First-principles data

Calculations on Pd in solid solution in titanium disilicide (TiSi2) (Cmcm, no. 63) (rich limits set by the pure elements or spontaneous vacancies, ignoring other compounds) with RPBE on r²SCAN geometries (remark: the same calculation in r2SCAN missed its lab check) yield a Ti-rich equilibrium activation enthalpy of diffusion via V_Ti, with its most stable site as the zero of energy of 9.59 eV, an activation energy for Si-vacancy-mediated diffusion at equilibrium under Ti-rich conditions, referenced to the most stable site of 1.26 eV, an activation energy for Ti-vacancy-mediated diffusion at equilibrium under Si-rich conditions, referenced to the most stable site of 6.15 eV and a Si-rich equilibrium activation enthalpy of diffusion via V_Si, with its most stable site as the zero of energy of 1.95 eV.
Calculations on Zn in solid solution in titanium diboride (TiB2) (P6/mmm, no. 191) (rich limits set by the pure elements or spontaneous vacancies, ignoring other compounds) with RPBE on r²SCAN geometries (remark: the same calculation in r2SCAN missed its lab check; may not be converged with the cell's size; this route is in doubt) yield a Ti-rich equilibrium activation enthalpy of diffusion via V_Ti, with its most stable site as the zero of energy of 12.06 eV and an activation energy for Ti-vacancy-mediated diffusion at equilibrium under B-rich conditions, referenced to the most stable site of 6.74 eV.
With RPBE on r²SCAN geometries, we obtain for dissolved Cd in TiN (Fm-3m) (rich limits set by the pure elements or spontaneous vacancies, ignoring other compounds) (remark: the same calculation in r2SCAN missed its lab check) a Ti-rich equilibrium activation enthalpy of diffusion via V_Ti, with its most stable site as the zero of energy of 4.93 eV, an activation energy for N-vacancy-mediated diffusion at equilibrium under Ti-rich conditions, referenced to the most stable site of 5.28 eV, an activation energy for Ti-vacancy-mediated diffusion at equilibrium under N-rich conditions, referenced to the most stable site of 3.16 eV and a N-rich equilibrium activation enthalpy of diffusion via V_N, with its most stable site as the zero of energy of 10.57 eV.
With DFT (r2SCAN), we obtain for V in solid solution in dititanium nitride (Ti2N) (P42/mnm, no. 136) (rich limits set by the pure elements or spontaneous vacancies, ignoring other compounds) (remark: this method missed its lab check) a Ti-rich equilibrium activation enthalpy of diffusion via V_Ti, with its most stable site as the zero of energy of 6.44 eV and an activation energy for Ti-vacancy-mediated diffusion at equilibrium under N-rich conditions, referenced to the most stable site of 4.24 eV.
With optB86b-vdW on r²SCAN geometries, we obtain for Pd in solid solution in titanium monosilicide (TiSi) (Pnma, no. 62) (rich limits set by the pure elements or spontaneous vacancies, ignoring other compounds) (remark: the same calculation in r2SCAN missed its lab check) a Ti-rich equilibrium activation enthalpy of diffusion via V_Ti, with its most stable site as the zero of energy of 8.27 eV and an activation energy for Ti-vacancy-mediated diffusion at equilibrium under Si-rich conditions, referenced to the most stable site of 4.47 eV.
With PBEsol on r²SCAN geometries, we obtain for Be in solid solution in TiRu (Pm-3m, no. 221) (rich limits set by the pure elements or spontaneous vacancies, ignoring other compounds) (remark: the same calculation in r2SCAN missed its lab check; may not be converged with the cell's size; this route is in doubt) an activation energy for Ti-vacancy-mediated diffusion at equilibrium under Ru-rich conditions, referenced to the most stable site of 5.29 eV and a Ti-rich equilibrium activation enthalpy of diffusion via V_Ti, with its most stable site as the zero of energy of 7.76 eV.